First-principles data

PBE gives monoclinic LaAsO3 (space group P21/m, no. 11) a ΔEf of -2.46 eV atom⁻¹. MACE-MPA-0 (machine-learned potential) gives cubic Ni7Pd (space group Fm-3m, no. 225) a ΔEf of 0.04 eV atom⁻¹.